At the r2SCAN on r2SCAN+rVV10 geometries level, one NO molecule in carbon-doped oxide (SiCOH) with one CH3 per Si (amorphous Si$_{22}$C$_{22}$O$_{33}$H$_{66}$ model) (remark: not checked against measurements; the glass is a bond-switching model; the search can miss sites where the gas takes an electron or reacts; in some cells the gas only turns or shifts at the saddle, or the barrier is only a lower bound for its path, or a lower path may be missing, or what the saddle joins is unconfirmed, or the top is approximate, as no saddle converged, or one of the path's saddles is unconfirmed, so the barrier may be too low) shows a gas permeation barrier, taken as the maximum insertion energy along the easiest path through the glass with respect to the free gas (median of 5 supercells) of 0.29 eV and an energy barrier for diffusion along the easiest path through the glass (highest point minus lowest-energy site, median of 5 supercells) of 0.37 eV.
According to rev-vdW-DF2 on r2SCAN+rVV10 geometries, one CH4 molecule in vitreous TiSi$_{2}$O$_{6}$ (at one cell's bottleneck, in a ring of 4 Ti, 4 Si and 8 O atoms, centred 1.79 Å from the nearest atom of the undisturbed glass, closest contact H to O 2.20 Å) (remark: not checked against measurements; a learned potential made the glass; bonds of the glass change) has a permeation barrier (highest point on the lowest-barrier path through the glass, relative to the free gas) of 1.91 eV and a migration barrier from the lowest-energy site to the highest saddle point on the most favorable path through the glass of 2.22 eV.
At the r2SCAN on r2SCAN+rVV10 geometries level, one H2 molecule in vitreous LaAlO$_{3}$ (at one cell's bottleneck, in a ring of 2 Al, 2 La and 4 O atoms, centred 1.13 Å from the nearest atom of the undisturbed glass, closest contact H to O 1.87 Å) (remark: not checked against measurements; a learned potential made the glass; bonds of the glass change; for the intact gas, which may also react with the glass) shows a permeation barrier (highest point on the lowest-barrier path through the glass, relative to the free gas) of 1.40 eV.
According to PBE0-D3(BJ) on r2SCAN+rVV10 geometries, one CH4 molecule in vitreous GeS$_{2}$ (bottleneck geometry for a single cell: centre to nearest atom of the empty glass 2.28 Å, shortest guest–glass separation H···S 2.67 Å) (remark: not checked against measurements; a learned potential made the glass; what the saddle joins is unconfirmed; the barrier is only a lower bound for its path; one of the path's saddles is unconfirmed, so the barrier may be too low) has a permeation barrier (highest point on the lowest-barrier path through the glass, relative to the free gas) of 0.77 eV and a migration barrier from the lowest-energy site to the highest saddle point on the most favorable path through the glass of 1.09 eV.
According to PBE0-D3(BJ) on r2SCAN+rVV10 geometries, one Kr atom in vitreous SnO$_{2}$ (at one cell's bottleneck, in a ring of 5 Sn and 5 O atoms, centred 1.56 Å from the nearest atom of the undisturbed glass, closest contact Kr to O 2.45 Å) (remark: not checked against measurements; a learned potential made the glass; bonds of the glass change; a lower path may be missing) has a permeation barrier (highest point on the lowest-barrier path through the glass, relative to the free gas) of 5.91 eV and a migration barrier from the lowest-energy site to the highest saddle point on the most favorable path through the glass of 3.76 eV.